Computed values

LAK on r2SCAN geometries run on a-InGaZnO4 cooled at a rate of 3 × 10¹² K/s, Ga atom (bonded to 4 O; 3.76 Å from the defect) at an O vacancy (charge 0; the missing O was bonded to 2 In, 1 Ga and 1 Zn; nearest metals Zn at 1.5 Å, In at 1.9 Å, Ga at 2.1 Å, In at 3.0 Å and Ga at 3.6 Å) (remark: such values missed their lab check; a learned potential made the glass; includes a lasting rearrangement of the glass; the sign means little, as η is near 1) finished: ⁷¹Ga C_Q = -12.1 MHz
ωB97M-V//ωB97X-D3(BJ) run on gaseous Mo(NtBu)2Br2, name: dibromobis(tert-butylimido)molybdenum finished: Mo 4d weight in the excess-electron MO of the relaxed anion = 62 %, Br 4p weight in the excess-electron MO of the relaxed anion = 17 %, N 2p weight in the excess-electron MO of the relaxed anion = 10 %, fraction of the relaxed anion's excess-electron orbital outside the occupied free-atom shells = 6 %, r.m.s. radius of the attached electron's orbital in the geometry-optimised anion = 1.8 Å
rev-vdW-DF2 run on SiCl2I2–TiSi2(131) adsorption system (Strukturbericht C54 substrate, Si/Ti termination, Miller indices in the a < b < c setting) (remark: this method missed its lab check; an adsorbate has partly split; some starts fell apart, so it may be short-lived) finished: ΔE_ads (negative for stable adsorption) = -2.67 eV, formation energy relative to HCl(g), SiH4(g), HI(g) and H2(g) = -5.54 eV
LDA on r2SCAN+rVV10 geometries run on a free-standing (101) film of 4 cation layers cut from anatase (I41/amd) TiO2, in-plane lattice relaxed, with areas as cut, bare (remark: not checked against measurements; these methods wrongly put other TiO2 phases below rutile) finished: relative energy with respect to the bulk rutile phase (P42/mnm) = 190.2 meV per cation, bulk energy difference ΔE (parent crystal minus P42/mnm rutile) = -35.8 meV per cation
HSE06-D3(BJ)//r2SCAN+rVV10 run on (100) surface of HfF4 with one extra HfF4 unit, reaction Hf* + 4 F* + Al(CH3)3(g) → HfF3(CH3)(g) + AlF(CH3)2(g) at the added Hf atom (originally bonded to 6 F), simulation cell with a 1.52 nm² cross-section parallel to the surface (remark: r2SCAN+rVV10 missed its lab check on which materials etch) finished: ΔE_rxn per atom removed (overall reaction) = 1.80 eV
harmonic transition-state theory on rev-vdW-DF2 run on surface reaction Rh(CH3)(PF3)2* + H* ⟶ Rh(PF3)2* + CH4* on the Rh(211) slab (remark: this method missed its lab check on barriers; the barrier may be far too high, as the path may not begin at the reactant's lowest pose) finished: log10 k_fwd (s⁻¹ per site, unit coverages) at 200 °C = 2.8, log10 k_fwd (s⁻¹ per site, unit coverages) at 300 °C = 4.7, log10 k_fwd (s⁻¹ per site, unit coverages) at 400 °C = 5.9, log10 of the site-normalized backward rate constant in s⁻¹ at unit coverages, 300 °C = 0.3
HSE06 run on c-Si, (Si_i + Ge_Si) complex, charge +1, spin 1/2, about Cs symmetry, nucleus: Si with 5 Si at 2.35 to 2.47 Å, 2.41 Å from the atom with the most spin, mean of 2 alike (remark: this charge is never the stable one; the isotropic part lacks core polarization) finished: ²⁹Si isotropic hyperfine coupling constant = -41.0 MHz, axial component b of the ²⁹Si hyperfine tensor (A∥ = a + 2b) = -3.22 MHz
LAK on r2SCAN geometries run on a-InGaZnO (In:Ga:Zn = 3:2:1), Ga atom (neighbours O at 1.84, 1.84 and 1.88 Å; nearest metal Ga at 3.03 Å; 1.98 Å from the defect) with the most spin in its sphere at an O vacancy (charge +1; the missing O was bonded to 2 In, 1 Ga and 1 Zn; nearest metals Ga at 2.0 Å, Zn at 2.5 Å, In at 2.7 Å, In at 3.1 Å and In at 3.6 Å) (remark: a learned potential made the glass; it may ionize in a larger cell; this form is never the stable one in HSE06) finished: atomic s spin population ρs in the PAW sphere = 0.104 electrons, atomic p spin population (PAW sphere) = 0.095 electrons, on-site d spin population (PAW sphere) = 0.006 electrons
r²SCAN run on amorphous gallium zinc oxide with an atomic Ga:Zn ratio of 5:1, O atom (bonded to 2 Ga and 1 Zn; to 3 Ga without the defect; 2.82 Å from the defect) at an O vacancy holding one H (charge +1; as H on metal; the missing O was bonded to 2 Ga and 1 Zn; nearest metals Ga at 1.9 Å, Ga at 2.0 Å, Ga at 3.2 Å, Ga at 3.3 Å and Zn at 3.5 Å) (remark: such values missed their lab check; a learned potential made the glass) finished: oxygen-17 quadrupolar coupling C_Q = 5.36 MHz, η (EFG) = 0.07
PBEsol run on FeSi2 [No. 123], iron atoms randomly occupying silicon lattice sites, starting from ferromagnetic order, with defects on 9% of silicon positions, or 6.2 out of 100 sites in the crystal finished: typical Fe–Fe NN distance = 2.49 Å, typical dNN(Fe→Si) = 2.30 Å, typical Si–Si NN distance = 2.36 Å
HSE06-D3(BJ)//r2SCAN+rVV10 run on amorphous HfO2 with 6.7×10¹⁴ OH/cm², reaction MoCl5 → MoCl4* + Cl* at a full inhibitor layer of 3-hexyne (bound by hexyne + H* → C6H11*; 2.5 per nm²), cell footprint 1.19 nm² (remark: not checked against measurements; in the adsorbed product the ligand only bridges to the surface; includes a rearrangement of the surface; one patch of a glass that a learned potential made) finished: ΔE, separated reactants → adsorbed products = -2.05 eV
scalar-relativistic PBE0 run on tungsten–platinum neutral-atom pair in isolation, lowest state found, classical two-body scattering using the repulsive portion of V(R), COM collision energy (remark: not checked against measurements) finished: diffusion cross section at 100 eV = 5.25 Å², diffusion cross section at 300 eV = 3.60 Å², diffusion cross section at 1000 eV = 2.19 Å², diffusion cross section at 3000 eV = 1.30 Å²
ωB97M-V//ωB97X-D3(BJ) run on gaseous P(OH)2, name: dihydroxophosphorus finished: P 3p character of the orbital vacated on vertical ionization = 76 %, O 2p character of the orbital vacated on vertical ionization = 21 %, r.m.s. radius of the orbital that loses an electron on vertical ionisation = 1.5 Å
HSE06-D3(BJ)//r2SCAN+rVV10 run on Cu2O(100) surface bearing 5.6 bridging OH groups per nm², representing the native oxide of copper, reaction HfCp(OMe)3 → Hf(C5H5)(OMe)2* + OMe* (with one of the surface's OH pulled off it and onto the Hf, so that the unit has no bond to the surface; HfCp(OMe)3 = (cyclopentadienyl)trimethoxohafnium), cell footprint 1.43 nm² (remark: r2SCAN+rVV10 missed its lab check on barriers) finished: activation barrier from the adsorbed state = 0.57 eV, ΔETS (vs. separated reactants) = -0.75 eV
LC-ωPBE-D3(BJ)/SMD//B3LYP-D4 run on the aqueous cleavage of the Si-C bond of SiF3-CH3 (a cluster model of a low-k organosilicate) by acid hydrolysis with H3O⁺, 2 further explicit waters, etchant at 1 mol/L, associative path (remark: this method missed its lab check; in ωB97M-V/SMD it lies below a neighboring minimum, so is no barrier from that side; probably too high, as the hydronium must stay beside the bond) finished: G(TS1) − G(separated reactants) for Si–O formation at 25 °C = 65.9 kJ mol⁻¹
ωB97M-V/SMD//B3LYP-D4 run on Si–Si bond cleavage by water in the Si cluster model Si(SiH3)F2-SiH3 in the aqueous phase, associative pathway in pure water, 3 extra explicit H2O (remark: this method missed its lab check) finished: G(reactant complex) − G(separated reactants) at 25 °C = 17.6 kJ mol⁻¹, free energy of activation from the separated reactants to the first transition state at 25 °C (Si–O bond formation with 2 hydrogen transfers) = 49.9 kJ mol⁻¹, ΔG(INT1, adduct) at 25 °C relative to separated reactants = 28.6 kJ mol⁻¹, G_rel of the second TS (Si–Si bond rupture, 25 °C, zero at the isolated reactants) = 79.3 kJ mol⁻¹, relative Gibbs energy ΔG of INT2 (bond cleaved, incoming group bound to the central atom, 25 °C, separated reactants as zero) = 67.8 kJ mol⁻¹, Gibbs energy ΔG of the post-reactive complex relative to the reactants at infinite separation (25 °C) = -103.8 kJ mol⁻¹
r2SCAN on r2SCAN+rVV10 geometries run on adsorbate-free (111) surface of CoSi2 with Si/Co/Si as its top three atomic layers, C atom (in C3H9Si; bonded to 3 H and Si; one of 3 alike) of reacted SiHMe3 (split into C3H9Si (on Co) and H (on Co and Si)), surface coverage 0.91 nm⁻² (remark: other products may be lower) finished: ground-state q_Bader(C) = -0.72 e, final-state partial charge on C from Bader analysis, including the charge of the core hole = -1.40 e, Bader electron gain ΔN of the adsorbate in response to core ionization (overestimates the transferred charge) = 0.44
r²SCAN run on wurtzite AlN with Sc on 33.3% of the cation sites, (0001) film at -1% biaxial strain, one quasi-random Al32Sc16N48 cell, single domain (remark: not checked against measurements) finished: piezoelectric tensor element e33 = 2.06 C/m², piezoelectric tensor element e31 = -0.74 C/m², piezoelectric tensor element e15 = -0.30 C/m², e31,eff of a substrate-clamped thin film = -1.88 C/m²
r2SCAN+rVV10 run on shorted capacitor of wurtzite Al0.67Sc0.33N (0001) on Ti-ended TiN(111) and under Al(111), 8 cation planes thick, ordered alloy with zigzag chains of the rarer cation, rock-salt TiN and fcc Al strained to fit the film, abrupt single-domain model, polarized toward the top interface, at the interface that the polarization points toward (remark: not checked against measurements; the bottom electrode is strained by up to 5.6%) finished: d_int (last cation plane of the film to first plane of the electrode) = 2.68 Å, corrugation of the electrode plane nearest the film = 0.02 Å, net charge of the nearer electrode half by Bader partitioning, normalised to interface area = -3.05 e/nm², mean Bader charge on the outermost nitrogen atoms of the film = -2.24 e, maximum height of the film's N atoms above its outermost cation plane = -0.54 Å
r²SCAN run on tetragonal rutile SnO2, (H_i + In_Sn) complex, charge state 0 finished: Bader effective charge of an individual O atom at a distance of 1.2 Å from the defect center = -1.32 e, Bader effective charge of an individual O atom at a distance of 1.8 Å from the defect center = -1.28 e, Bader effective charge of an individual O atom at a distance of 2.3 Å from the defect center = -1.28 e, Bader effective charge of an individual O atom at a distance of 2.6 Å from the defect center = -1.28 e, Bader effective charge of an individual Sn atom at a distance of 2.6 Å from the defect center = 2.57 e, ⟨q_Bader⟩ over 3 O atoms at 2.9 Å from the defect centre = -1.29 e
r2SCAN+rVV10 run on amorphous SiO2 with 4.1×10¹⁴ OH/cm², reaction O-H* + Hf(MeCp)2Me(OMe) → O-Hf(MeCp)2Me* + MeOH (Hf(MeCp)2Me(OMe) = methoxo(methyl)bis(methylcyclopentadienyl)hafnium) at a full inhibitor layer of bis(dimethylamino)dimethylsilane (bound by SiMe2(NMe2)2 + H* → SiC4H12N* + C2H7N; 2.1 per nm²), cell footprint 1.45 nm² (remark: one patch of a glass that a learned potential made; the slab has a lower form) finished: transition-state Bader charge of the reacting H atom = 0.66 e, transition-state Bader charge of the reacting Hf atom = 2.27 e
RPBE//rev-vdW-DF2 run on W(C2H5)F2(ads) → WF2(ads) + C2H5(ads) on W(110) (remark: this method puts whole depositions too far uphill) finished: ΔE_rxn (species adsorbed separately) = -0.12 eV
r2SCAN+rVV10 run on clean NiSi(010) (Pnma setting, b the shortest axis), surface Si atom (bonded to 4 Ni and Si, and to Cl of the adsorbate; 0.1 Å above the adsorbate-free surface's top heavy atom) beside reacted SiMeCl3 (split into CH3Cl2Si (on Ni and Si) and Cl (on Si)), surface coverage 0.89 nm⁻² (remark: the thin slab distorts; the surface is metastable, as it has a lower form; other products may be lower) finished: smallest bond length d(Si–Ni) = 2.26 Å, maximum bond distance r_max(Si–Ni) = 2.45 Å, silicon–silicon bond length = 2.47 Å, length of the Si-Cl bond to the adsorbed species = 2.11 Å
r2SCAN molecular dynamics run on Ge [Fd-3m], recoiling Ge atom, bonded to 4 Ge, 144-atom cell at 0 K, kicked about 3° off [100], 52° from pointing at a bonded neighbour, on a line that passes 1.9 Å from the Ge atom 1.5 Å ahead finished: max. KE of any other atom (E_PKA = 6.91 eV) = 1.0 eV, max. KE of any other atom (E_PKA = 8.29 eV) = 1.3 eV, max. KE of any other atom (E_PKA = 9.95 eV) = 1.3 eV, max. KE of any other atom (E_PKA = 11.9 eV) = 1.7 eV, max. KE of any other atom (E_PKA = 14.3 eV) = 2.2 eV, max. KE of any other atom (E_PKA = 15.7 eV) = 1.7 eV
ωB97M-V//ωB97X-D3(BJ) run on gas-phase dissociative ionization e⁻ + Ru(PhEt)(cod) → Ru(cod) + PhEt⁺ + 2 e⁻, PhEt: ethylbenzene, cod: 1,5-cyclooctadiene (remark: not checked against measurements) finished: thermochemical threshold Eth(0 K) = 11.21 eV
harmonic transition-state theory on rev-vdW-DF2 run on breakdown of B2 already adsorbed on mixed cobalt/silicon-terminated CoSi(100) into 2 adsorbed boron atoms (remark: this method missed its lab check on barriers; the saddle has no imaginary mode on a rigid slab; a lower path, on which other bonds change too, may exist; the barrier may be far too high, as the path may not begin at the reactant's lowest pose) finished: log10 of the site-normalized backward rate constant in s⁻¹ at unit coverages, 300 °C = 11.3
r2SCAN+rVV10 run on bare Cu(111), surface Cu atom (bonded to 9 Cu, and to S of the adsorbate; 0.1 Å above the adsorbate-free surface's top heavy atom) beside intact adsorbed MeSH, coverage 1.14 per nm² finished: minimum Cu–Cu bond length = 2.54 Å, length of the longest copper–copper bond = 2.58 Å, length of the Cu-S bond to the adsorbed species = 2.31 Å
ωB97M(2) with measured sublimation enthalpies run on reaction MoO2(acac)2(g) → Mo(s) + 2 C2H2(g) + 6 CO(g) + 5 H2(g), acac: acetylacetonate (remark: the same calculation in ωB97M-V missed its lab check) finished: enthalpy of reaction at 298 K = 11.14 eV
DD-r2SCAN run on β-Si3N4, (H_i + C_Si) complex, M_tot = 1 μ_B at q = -2, M_tot = 0 μ_B at q = -3, metastable state at q = -3 (remark: it has rearranged away from the named sites; one charge is never the lowest (negative U); from an extrapolated curve; such barriers missed their lab check, and real ones can be far lower) finished: hole capture barrier Eb (classical, CCD, initial charge state q = -3) = 2.31 eV
r²SCAN run on copper interstitial in amorphous Zn2SiO4, midgap Fermi level (remark: not checked against measurements; a learned potential made the glass) finished: minimum-energy charge state q = 1 e
r²SCAN run on a-InGaZnO (In:Ga:Zn = 3:1:1), O atom (bonded to 2 In, 1 Ga and 1 Zn; 3.30 Å from the defect) at interstitial H (charge +1; as a hydroxyl; nearest metals Zn at 2.5 Å, In at 2.7 Å, Zn at 2.7 Å, In at 2.8 Å and Zn at 2.8 Å) (remark: such values missed their lab check; a learned potential made the glass) finished: oxygen-17 quadrupolar coupling C_Q = -1.55 MHz, η (EFG) = 0.09
ωB97M-V//ωB97X-D3(BJ) run on the gas-phase dissociation HfCl(NMe2)2⁺ → HfCl(NMe2) + NMe2⁺ (remark: not checked against measurements; the spin-orbit correction may lower a closed shell slightly too much; a ground state's spin is unsure; the ion is taken intact, though it has a lower isomer) finished: dissociation energy D_0 = 6.64 eV